formula, symmetry, functional, result
C26H36B10O8, P-1, r2SCAN+rVV10 shifted to the HSE06 gap, direct absorption edge (α = 1 μm⁻¹) 4.54 eV; calculated offset of the absorption onset above the band gap 0.10 eV; direct absorption edge (α = 10 μm⁻¹) 4.58 eV; direct contribution to the absorption coefficient at 589 nm 0.00 per μm; ideal solar cell efficiency for a 0.5 μm thick absorber with direct absorption only 0.0 %
TiNi5Al4, P4/mmm, r²SCAN, single-crystal elastic constant C11 203 GPa; single-crystal elastic constant C12 157 GPa; single-crystal elastic constant C13 159 GPa; single-crystal elastic constant C33 217 GPa; single-crystal elastic constant C44 118 GPa; single-crystal elastic constant C66 119 GPa